First-principles data

Cd2CaS3 (C2/m, No. 12), fixed CaMg2S3 cell
functional: DFT-HSE06
electron effective mass: 0.42 m_0

Y2Se3 (P-3m1, No. 164), +1.5% shear, axes [1-100] and [0001]
functional: GW (G0W0@PBEsol)
calculated band gap: 1.95 eV

ordered Ta1.5Nb0.5O5 (Cm, No. 8)
functional: DFT-PBEsol
calculated band gap: 1.89 eV

ZnMoO4 (I41/a)
functional: vdW-DF3-opt1
calculated band gap: 1.51 eV
observed: ZnMoO4 (wolframite, P2/c): band gap 3.22 eV